{"compound": "Mo on Al's site near the interface of amorphous Al2O3 on monolayer MoS2", "system": "2.3 Å into the amorphous Al2O3 from interface 1, at a site bonded to 4 O", "method": "HSE06+D3(BJ)", "remark": "one site in one model; includes a wider rearrangement of the stack; not converged with the cell's size; this method missed its lab check; includes rebonding", "vertical transition level εv(+3 → +2) above the monolayer MoS2 valence band maximum [eV]": 1.87, "E_relax after vertical transition (+3 → +2) [eV]": 1.35, "configuration coordinate displacement ΔQ for the +3/+2 transition [amu^½ Å]": 3.9}